{"formula": "aqueous [LaF(H2O)8]²⁺", "case": "capped square antiprismatic, singlet", "xc": "ωB97M-V/SMD//B3LYP-D4 with no outer waters", "WBI(La–F)": 0.41, "smallest WBI between La and a coordinated water molecule": 0.20, "maximum La–OH₂ Wiberg bond index": 0.25}